DFT results

compound; symmetry; theory; remark; mixing enthalpy with respect to P63/mmc WSe2 and P63/mmc WS2 [meV atom⁻¹]
ordered WSe0.25S1.75; Cm; LDA; doubtful: it includes the strain energy of another functional's geometry; 2.980